BaIn2Ga2 (I4/mmm) (at 6 GPa) was studied in HSE06 hybrid DFT, where its calculated band gap equals 0.00 eV. Within DFT (PBEsol), Cs2CaCdP2 (P-4m2) (remark: without LO-TO splitting) is found to have a top optical phonon of 284 cm⁻¹.